DFT results

Crystal	System	Method	Remark	ETS relative to neutral DB + H2S(g) [eV]	Energy of the final state with respect to the neutral dangling bond plus free H2S [eV]
Si dangling bond with two Si and one O back bonds near the Si(001)/SiO2 interface	1.2 Å into the Si from interface 1, total charge 0, reaction: Si• + H2S → Si-SH + H	r2SCAN	one path at one site in one model; the bonds that change differ from those named; the released atom ends up bonded, not free; not checked against measurements	0.33	-0.72